Task: estimate the SevenNet-0 (machine-learned potential) result for CdPb3S2Te2 (space group Cmm2).
Answer: lowest optical phonon at the zone centre (negative if imaginary) -82.43 cm⁻¹

Task: estimate the DFT (r2SCAN) result for orthorhombic HfTaSi (space group Amm2) (ε_[010] = +3%, uniaxial).
Answer: density of states within about 0.2 eV of the Fermi level 0.675 states/eV per atom

Task: estimate the hybrid DFT (HSE06) result for Gd2O3 (space group P-4m2).
Answer: calculated band gap 2.71 eV
Measurements on Gd2O3 (Ia-3) find a band gap of 5.3 eV (approximate).

Q: What does DFT-PBE give for rhombohedral MgB2TiO6 (space group R-3)?
A: The lattice constant a is 4.691 Å, the lattice constant c is 14.77 Å, the density is 3.359 g/cm³, the mean distance to the nearest neighbour is 1.523 Å, the shortest distance from O to its first shell of neighbours is 1.387 Å and the longest distance from O to its first shell of neighbours is 1.387 Å.